HfSSe (R3m), 2D slab, 2 layers thick by PBE0@PBE → calculated lowest direct band-gap energy E_dir 2.613 eV
Ni2Ge (P63/mmc), (11-20) surface, 7.9 Å film by revPBE → density of states within about 0.2 eV of the Fermi energy 0.768 states/eV per atom
ScAlN2 (P3m1), (11-20) surface, 6.7 Å film by vdW-DF-C09 → electron affinity (EA) 1.99 eV
rock-salt lead telluride, (110) facet, film 9.1 angstroms in thickness by DFT-PBEsol → surface energy per unit area 0.32 J/m²
Hf2ZrTi2N5 (C2/m), Sn atom occupying a Ti lattice site, on 1 of 6 sublattice sites by DFT-PBEsol → energy of substitution 6.07 eV
ScGaAlN3 (P3m1), Cd atom occupying a Ga lattice site (site 2 of 2), on 1 of 6 sublattice sites by B3LYP → calculated widest gap in the density of states around EF 3.129 eV, calculated energy of the lowest unoccupied state relative to the highest occupied state 0.000 eV
AlB2-type ThAl2, (11-20) facet, film 11.0 angstroms in thickness by BLYP → density of states within about 0.2 eV of the Fermi energy 0.713 states/eV per atom
NbPS (Immm), (001) facet, film 12.0 angstroms in thickness by DFT-PBE → surface energy per unit area 1.15 J/m²